Simulation summary

beta-Ga2O3 (C2/m), Sn on Ga's site next to Zn on Ga's site, charge +1, spin 1/2, on the Ga site with 4 O at a mean 1.84 Å and the Ga site with 6 O at a mean 2.00 Å, about Cs symmetry
functional: r2SCAN on HSE06 geometries
summed spin population Σρ(Ga): -0.02 electrons
summed spin population Σρ(O): 0.98 electrons
summed spin population Σρ(Sn): 0.00 electrons
summed spin population Σρ(Zn): 0.04 electrons

zinc-blende gallium monophosphide (F-43m), defect pair of gallium-site magnesium and a hydrogen interstitial defect (Mg_Ga–Hᵢ), net charge -1, electron spin 1/2, roughly Cs local symmetry
functional: HSE06
remark: this charge is never the stable one
summed spin population Σρ(Ga): 0.37 electrons
summed spin population Σρ(H): 0.21 electrons
summed spin population Σρ(Mg): 0.04 electrons
summed spin population Σρ(P): 0.38 electrons

wurtzite GaN (P63mc), Mn on Ga's site next to a vacancy of N, charge +2, spin 3/2, about Cs symmetry
functional: HSE06
remark: may be spin-contaminated
summed spin population Σρ(Ga): -0.40 electrons
summed spin population Σρ(Mn): 3.71 electrons
summed spin population Σρ(N): -0.31 electrons

hafnium zirconate (HfZrO₄) (Pc), defect pair of hafnium-site gallium and hafnium-site scandium (Ga_Hf–Sc_Hf), polar orthorhombic, layer-by-layer Hf/Zr ordering on (001), defect charge -1, total spin 1/2, defect point group ≈ C1
functional: PBEsol on HSE06 geometries
remark: this charge is never the stable one
summed spin population Σρ(Ga): -0.01 electrons
summed spin population Σρ(Hf): 0.00 electrons
summed spin population Σρ(O): 1.03 electrons
summed spin population Σρ(Sc): -0.01 electrons
summed spin population Σρ(Zr): -0.01 electrons

monoclinic zirconium(IV) oxide, zirconium-site gallium (Ga_Zr), defect charge 0, electron spin 1/2, point symmetry ~C1
functional: HSE06
remark: a lower, rearranged state exists
summed spin population Σρ(Ga): -0.01 electrons
summed spin population Σρ(O): 1.03 electrons
summed spin population Σρ(Zr): -0.03 electrons